Simulation summary

Q: What does DFT-PBE give for ZrTaCH (space group P-3m1)?
A: The calculated E_gap is 0.00 eV.

Q: What does DFT-HSE06 give for cubic barium dysprosium bismuth oxide (Ba₂DyBiO₆) (space group Fm3̄m) (remark: 4f levels left out)?
A: The calculated E_gap is 3.92 eV.

Task: estimate the DFT-r2SCAN result for Gd2Sn (space group P63/mmc).
Answer: calculated E_gap 0.00 eV

Q: What does DFT-r2SCAN give for tetragonal palladium fluoride (PdF₄) (space group I4₁/a)?
A: The calculated E_gap is 0.00 eV.